Calculations on Ni9Sn2S2 in I-4m2 with r2SCAN yield an interband ε2 (0.5 eV) of 56, an interband ε2 (0.75 eV) of 63, an interband ε2 (1 eV) of 51, an interband ε2 (1.25 eV) of 43, an interband ε2 (1.5 eV) of 35 and an interband ε2 (2 eV) of 17. With r2SCAN+rVV10, we obtain for C8H21NO3Se in P-1 an energy above hull of 151 meV/atom, a cohesive energy of 4.02 eV/atom and a density of 1.60 g/cm³. Calculations on Sc3Ru3Ga2B in P-62m with r2SCAN yield a states at the Fermi level of 0.38 per eV per atom. With r2SCAN, we obtain for AlH7B2P2O13 in C2/c a field gradient Vzz (Al) of -1.01 ×10²¹ V/m², a field gradient's asymmetry (Al) of 0.31, a quadrupole coupling size (Al) of 3.57 MHz, a highest NQR line (Al) of 1.05 MHz, a field gradient Vzz (B) of -0.19 ×10²¹ V/m² and a field gradient's asymmetry (B) of 0.54.